When ordered Cd0.5Zn0.5S0.75Se0.25 in P3m1 is calculated with Stillinger-Weber (force field), the Hill-averaged shear modulus GH is 39.50 GPa, the VRH Young's modulus is 99.92 GPa, the C11 is 124.0 GPa, the C12 is 45.23 GPa, the C13 is 41.23 GPa and the C33 is 133.8 GPa.

We ran SevenNet-l3i5 (machine-learned potential) on W2MoO9 in Cmmm and found that its Hill-averaged shear modulus GH is 98.02 GPa, its VRH Young's modulus is 243.4 GPa, its νH is 0.241, its isotropic aggregate VP is 7.311 km/s, its polycrystalline transverse sound velocity is 4.269 km/s and its θD from the mean sound velocity is 563.7 K.

We ran PBEsol on WO3 (tungstic oxide) in Pm-3m (on the lattice of ReO3) and found that its Hill-averaged shear modulus GH is 136.1 GPa, its VRH Young's modulus is 352.3 GPa, its C11 is 737.0 GPa, its C12 is 58.86 GPa and its C44 is 65.82 GPa.

We ran r2SCAN on InAl2Bi3 in P3m1 and found that its Hill-averaged shear modulus GH is 21.47 GPa, its VRH Young's modulus is 54.85 GPa, its C11 is 72.39 GPa, its C12 is 26.53 GPa, its C13 is 22.77 GPa and its C33 is 80.92 GPa.

We ran PBEsol on Rb4SnS4 in P-43m and found that its Hill-averaged shear modulus GH is 8.03 GPa, its VRH Young's modulus is 20.75 GPa, its C11 is 31.06 GPa, its C12 is 9.34 GPa and its C44 is 6.56 GPa.

We ran MACE-MPA-0 (machine-learned potential) on ordered NaTa0.5Nb0.5O3 in R3 and found that its Hill-averaged shear modulus GH is 57.58 GPa, its VRH Young's modulus is 147.2 GPa, its C11 is 208.3 GPa, its C12 is 68.72 GPa, its C13 is 64.08 GPa and its C33 is 186.7 GPa.

We ran MACE-MPA-0+D3(BJ) (machine-learned potential) on Ba2TiPbO6 in P4/mmm and found that its Hill-averaged shear modulus GH is 78.09 GPa, its VRH Young's modulus is 197.4 GPa, its C11 is 248.6 GPa, its C12 is 87.23 GPa, its C13 is 85.62 GPa and its C33 is 239.9 GPa.

We ran GFN1-xTB (tight binding) on TiMoS4 in P-6m2 (remark: doubtful: it relaxed to a cell whose proportions differ from the given one's by over 8%) and found that its Hill-averaged shear modulus GH is 18.25 GPa, its VRH Young's modulus is 49.26 GPa, its C11 is 138.7 GPa, its C12 is 49.47 GPa and its C13 is 15.43 GPa.

We ran EAM (force field) on NiAl5 in P4/mmm and found that its Hill-averaged shear modulus GH is 31.02 GPa, its VRH Young's modulus is 82.52 GPa, its C11 is 134.0 GPa, its C12 is 56.59 GPa, its C13 is 65.49 GPa and its C33 is 93.81 GPa.

We ran PET-OMat-S (machine-learned potential) on TaCoAl10 in R-3 and found that its Hill-averaged shear modulus GH is 54.07 GPa, its VRH Young's modulus is 137.8 GPa, its C11 is 159.7 GPa, its C12 is 55.74 GPa, its C13 is 73.04 GPa and its C33 is 200.9 GPa.

When NbMo in Pm-3m is calculated with PET-OMat-S (machine-learned potential), the Hill-averaged shear modulus GH is 55.77 GPa, the VRH Young's modulus is 153.8 GPa, the ΔE relative to Cmm2 is -46.68 meV per atom, the νH is 0.379, the isotropic aggregate VP is 5.551 km/s and the polycrystalline transverse sound velocity is 2.454 km/s.

When Au2SnS3 in Imm2 is calculated with PET-MAD-S 1.6 (machine-learned potential), the Hill-averaged shear modulus GH is 12.97 GPa and the VRH Young's modulus is 36.02 GPa.